{"formula": "silicon carbide", "sg": "C2, #5", "case": "Ge_Si center (site 2 of 3), 1 in every 15 substituted", "xc": "MACE-MPA-0 (machine-learned potential)", "substitution energy E_sub [eV]": 0.59}
{"formula": "NbTaHf", "sg": "P3m1, #156", "case": "Zr_Nb center, 1 in every 9 substituted", "xc": "HSE06", "substitution energy E_sub [eV]": 0.13}
{"formula": "mullite-type Al4Bi2O9", "case": "As_O center (site 3 of 4), 1 in every 18 substituted", "xc": "r2SCAN", "substitution energy E_sub [eV]": 8.03}
{"formula": "open-framework silicon (Si24)", "case": "Na_Si center (site 2 of 3), 1 in every 36 substituted", "xc": "LDA", "remark": "doubtful: it includes the strain energy of another functional's geometry", "substitution energy E_sub [eV]": 2.58}
{"formula": "Zn5Cd3S5Se3", "sg": "Cm, #8", "case": "As_Se center (next to 2 Cd and 2 Zn), 1 in every 6 substituted", "xc": "r2SCAN+D3(BJ)-ATM", "substitution energy E_sub [eV]": 2.06}
{"formula": "chalcopyrite zinc tin phosphide", "sg": "I-42d, #122", "case": "Si_P center, 1 in every 16 substituted", "xc": "PBEsol", "substitution energy E_sub [eV]": 1.36}
{"formula": "Ni4Y2GeSb3", "sg": "P-4m2, #115", "case": "Bi_Sb center (4-fold site), 1 in every 12 substituted", "xc": "HSE06", "substitution energy E_sub [eV]": 0.97}
{"formula": "TiSn2Pt2Se10", "sg": "P3m1", "case": "Sb substituting for Pt (site 1 of 2), 1 in 6", "xc": "r2SCAN", "remark": "doubtful: it includes the strain energy of another functional's geometry", "substitution energy E_sub [eV]": 0.92}
{"formula": "theta-alumina", "case": "Mo_Al center (6-fold site), 1 in every 12 substituted", "xc": "LDA", "remark": "doubtful: it includes the strain energy of another functional's geometry", "substitution energy E_sub [eV]": 5.57}
{"formula": "Ti5ZrC6", "sg": "P4/mmm, #123", "case": "N_C center (site 3 of 4), 1 in every 24 substituted", "xc": "PET-MAD-S 1.6 (machine-learned potential)", "substitution energy E_sub [eV]": -2.73}
{"formula": "HfGe", "sg": "Fm-3m, #225", "case": "As_Ge center, 1 in every 16 substituted", "xc": "N12", "substitution energy E_sub [eV]": -0.76}
{"formula": "Bi3SbSeTe5", "sg": "R3m", "case": "As substituting for Se, 1 in 4", "xc": "HSE06+D3(BJ)", "substitution energy E_sub [eV]": 1.18}